First-principles data

* InAu2Bi (P-6m2): GGA-PBEsol electronic density of states near the Fermi level (within about 0.4 eV) 0.352 states/eV per atom
* NiPt (R-3m), (11-20) surface, 5.4 Å film: CHGNet 0.3.0 (machine-learned potential) surface energy 1.5 J/m2
* CsRbGa2S4 (C2), neutral Rb vacancy, 32-atom cell: PBE+D3(BJ) theoretical largest eigenvalue gap in the neighborhood of the Fermi level 3.054 eV, theoretical electronic gap between occupied and empty levels 0.000 eV
* (100) tetragonal LaRhGe3 surface (I4mm), 6.6-Å-thick slab: r2SCAN+rVV10 E_vac − EF 4.0 eV
* orthorhombic HfTa2Ge2Si4 (C222): optB86b-vdW (remark: doubtful: it includes the strain energy of another functional's geometry) formation energy from the elements -0.4 eV/atom
* Ga3SeS2 (C2/m), sheet, 3 layers: DFT-LDA E_vac − E_VBM 5.6 eV
* zinc-blende CuCl (F-43m), S substituting for Cl, 1 in 16: PET-MAD-S 1.6 (machine-learned potential) substitution energy E_sub 0.2 eV
* hexagonal La3Si3Sb (P-6m2), Sn dopant on a Sb site, 1 of 4 replaced: DFT-LDA substitution energy E_sub 0.1 eV